Calculated properties

We ran HSE06 on r²SCAN geometries on an In atom (with a share of the trapped electrons; neighbours O at 2.07, 2.12 and 2.22 Å; nearest metal In at 2.86 Å; 3.28 Å from the defect) at interstitial H (charge -1; as a hydroxyl; nearest metals In at 2.6 Å, In at 2.6 Å, In at 2.8 Å, In at 2.9 Å and In at 3.3 Å) in amorphous indium gallium oxide with an atomic In:Ga ratio of 2:1 (remark: such values missed their lab check, which had only other elements; a learned potential made the glass; metals trap two of the electrons, and in HSE06 such forms are almost never as stable as charge +1) and found that its QCC C_Q for In-115 is 245 MHz and its EFG asymmetry parameter η is 0.80.
When the dissociation of adsorbed Al(CH$_3$)$_2$Cl into adsorbed Al(CH$_3$)Cl and CH$_3$ on the Al/Sc-terminated Al$_3$Sc(111) surface bearing 7.7 Br atoms per nm² (simulation cell of 1.16 nm² in the surface plane) is calculated with harmonic transition-state theory on RPBE//rev-vdW-DF2 (remark: may be too fast, as any rise to the separated fragments isn't counted; the reactant is unbound in this method, so this means little), the log₁₀ of the forward rate constant k$_f$ (s⁻¹) at 200 °C is -21.3, the log₁₀ of the forward rate constant k$_f$ (s⁻¹) at 300 °C is -15.8 and the log₁₀ of the forward rate constant k$_f$ (s⁻¹) at 400 °C is -11.9.
When the reaction Al(CH3CH(CH2)CH3)2(hfac)* → Al(CH3CH(CH2)CH3)2* + hfac* on Al/Cu-terminated θ-CuAl2(101) (hfac: hexafluoroacetylacetonate) is calculated with rev-vdW-DF2 (remark: the surface itself rearranges; DFT didn't follow the whole path), the Al-O bond length in the transition state (breaking bond) is 4.24 Å, the magnitude of the imaginary frequency at the transition state in the rigid-slab approximation is 46 cm⁻¹, the net atomic Bader charges summed over the adsorbate in the transition state is -1.59 e and the ΔZPE‡ (forward) is -0.06 eV.
We ran r2SCAN on an O atom (bonded to 3 Ga; 3.00 Å from the defect) at an O vacancy (charge +2; the missing O was bonded to 4 Ga; nearest metals Ga at 2.1 Å, Ga at 2.1 Å, Ga at 2.3 Å, Ga at 2.4 Å and Ga at 3.1 Å) in amorphous-phase Ga$_2$O$_3$ (remark: such values missed their lab check; a learned potential made the glass) and found that its ¹⁷O quadrupolar coupling constant C_Q is 5.82 MHz and its EFG asymmetry parameter η is 0.51.